Computed values

Within PBEsol, the iron cobalt boride Fe5Co3B8 (space group Cm) is found to have a net magnetization of 0.33 μB per atom.
the Cu-Sn compound CuSn2 (space group Pnma) was studied in r2SCAN, where its unit-cell parameter a equals 5.357 Å, its lattice parameter b equals 4.101 Å, its lattice constant c equals 11.69 Å, its mass density equals 7.786 g/cm3, its mean distance to the closest neighbouring atom equals 2.684 Å and its shortest interatomic distance equals 2.563 Å.
Within PBEsol, Ru substituting for Fe in La2FeAlO6 (space group I4/m) (1 in 4) (remark: not the ground state) is found to have a total spin moment per cell of 8 μB and a maximum local spin moment of 3.755 μB.
Within optB88-vdW, a substitutional Pt impurity at the Ag site (6-fold site) in silver sulfide Ag2S (space group Cmcm) (substitution level 1/16) (remark: doubtful: it includes the strain energy of another functional's geometry) is found to have a substitution energy of 0.86 eV.
The (001) surface plane of Zr-Ag compound ZrAg4 (space group Immm) (slab thickness = 21.8 Å) was studied in PBEsol, where its WF equals 3.61 eV.
The (100) surface plane of Ag-Cu compound Ag4Cu (space group Cmcm) (slab thickness = 7.9 Å) was studied in LDA (remark: doubtful: it includes the strain energy of another functional's geometry), where its surface energy per unit area equals 1.46 J m⁻².
In experiments on Sr4IrO6 (R-3c), a = 9.74, c = 11.9 Å (K4CdCl6 type, X-ray diffraction). the strontium iridium oxide Sr4IrO6 (space group R-3c) was studied in r2SCAN, where its unit-cell parameter a equals 9.752 Å and its lattice constant c equals 11.85 Å.
A neutral N vacancy (next to 2 Al and 4 Sc) in YSc4AlN6 (space group Cm) (24-atom cell, from the pure elements) was studied in r2SCAN, where its formation energy equals 3.73 eV.
Mg2NiAg (space group P4/mmm) was studied in PBEsol, where its elastic constant C13 equals 75.58 GPa, its elastic constant C33 equals 92.04 GPa, its elastic constant C44 equals 64.68 GPa, its Hill-averaged Poisson ratio equals 0.321, its polycrystalline longitudinal sound velocity equals 4.733 km/s and its polycrystalline shear wave velocity equals 2.428 km/s.
Within WC, the (100) surface plane of Pd-In compound Pd2In (space group Pnma) (slab thickness = 8.4 Å) is found to have an average DOS within approximately ±0.2 eV of the Fermi level of 0.427 states/eV per atom.
A substitutional Y impurity at the Pt site in fluorite-type PtSn2 (substitution level 1/8) was studied in r2SCAN, where its substitution energy equals 2.09 eV.
A substitutional Ta impurity at the Nb site in Cr3Si-type Nb3Rh (substitution level 1/24) was studied in r2SCAN+SOC, where its average DOS within approximately ±0.4 eV of the Fermi level equals 0.808 states/eV per atom.